Calculated properties

crystal, symmetry, theory, remark, formation energy per atom [eV per atom]
hexagonal TaSTe, P-6m2, DFT-LDA, doubtful: it includes the strain energy of another functional's geometry, -0.73